First-principles data

## Pb2Zr3O8 (C2/m)
GGA-PBEsol results
transverse speed of sound in a polycrystal: 2.332 km/s
elastic Debye temperature: 310.6 K

## RuIr2Si2 (P-3m1), (10-11) surface, 11.4 Å thick film
OFR2 results
density of states within about 0.2 eV of the Fermi level: 0.602 states/eV per atom

## Cd4Zn2Se5Te (Cm), neutral Zn vacancy defect (next to 3 Se and 1 Te), 36-atom cell, μi = μi(pure element)
GGA-PBEsol results
defect formation energy: 2.96 eV

## MgHfO3 (R-3)
HSE06 results
density: 7.325 g/cm³
mean distance to the nearest neighbour: 2.028 Å
lattice constant a: 5.289 Å
lattice constant c: 14.08 Å
mean distance from Hf to its 6 nearest neighbours: 2.084 Å

## SbAt3 (R-3)
rVV10 results
bulk modulus: 17 GPa

## TiPt2Cu (P4/mmm), (110) surface, 6.8 Å thick film
r2SCAN+SOC results
density of states within about 0.2 eV of the Fermi level: 0.398 states/eV per atom

## Cs3AuO (P6_3/mmc), (10-10) surface, 6.7 Å thick film
GGA-PBEsol results
surface energy: 0.09 J/m²

## K2TaRuO6 (Fm-3m), Mo dopant on a Ta site, 1-in-4 replacement
r²SCAN results
remark: not the ground state; doubtful
density of states within about 0.4 eV of the Fermi level: 0.156 states/eV per atom
spin polarisation near the Fermi level: 14.03 %
net spin moment of the cell: 10.83 μB
largest spin moment on one atom: 1.855 μB

## A15 Cr3Ge, Fe dopant on a Ge site, 1-in-8 replacement
r2SCAN+rVV10 results
density of states within about 0.4 eV of the Fermi level: 0.721 states/eV per atom
spin polarisation near the Fermi level: -1.58 %
net spin moment of the cell: 3.303 μB
largest spin moment on one atom: 2.558 μB

## YNiGa2 (Cmcm), (001) surface, 6.6 Å thick film
r²SCAN results
density of states within about 0.2 eV of the Fermi level: 0.799 states/eV per atom

## TiBi2 (I4/mcm)
r2SCAN+rVV10 results
density of states within about 0.2 eV of the Fermi level: 0.519 states/eV per atom

## Mn2GeBr6 (C2/m)
r2SCAN+rVV10 results
lattice constant a: 16.83 Å
lattice constant b: 3.882 Å
lattice constant c: 7.760 Å

## TaWC2 (P-6m2), (11-20) surface, 7.4 Å thick film
HSEsol results
work function: 4.51 eV

## AuGa (P6_3/mmc)
vdW-DF3-opt1 results
density of states within about 0.2 eV of the Fermi level: 0.342 states/eV per atom
mean Fermi velocity: 10.41 10⁵ m/s

## Sc5O2 (P-1), neutral O vacancy defect, 28-site supercell
r²SCAN results
density of states within about 0.4 eV of the Fermi level: 1.043 states/eV per atom

## Zn7SSe6 (Imm2), neutral Zn interstitial, 28-atom cell
SOGGA results
computed widest gap near the Fermi level: 0.813 eV
computed gap between filled and empty levels: 0.403 eV

## NiMoO4 (Cmcm), (110) surface, 4.7 Å thick film
HSE06 results
surface energy: 0.61 J/m²

## Mg4AuSn (R-3m)
r²SCAN results
lattice constant a: 4.641 Å
lattice constant c: 22.94 Å

## MnZn2N3 (Cmc21), (100) surface, 14.1 Å film
r2SCAN+rVV10 results
remark: not the ground state
net moment: 0.33 μB per atom

## Ti2Cu3Al (P6_3/mmc), (10-10) surface, 4.3 Å thick film
MACE-MPA-0 (machine-learned potential) results
surface energy: 1.61 J/m²

## TaSn2 (P6222), (0001) surface, 12.3 Å film
GGA-PBEsol results
work function: 4.27 eV

## cubic Laves phase TmAl2
HSE06 results
remark: doubtful: the run may have ended in a false, metastable or unconverged electronic or spin state
density of states within about 0.4 eV of the Fermi level: 1.286 states/eV per atom
spin polarisation near the Fermi level: -65.55 %

## Mg5Ni (P4/mmm), (110) surface, 4.4 Å film
r2SCAN+rVV10 results
surface energy: 1.00 J/m²

## KFeMo2O8 (P-3m1), (10-10) surface, 4.9 Å thick film
HSE06 results
remark: doubtful: the cell's symmetry or starting geometry may have kept it from a lower structure
surface energy: 1.98 J/m²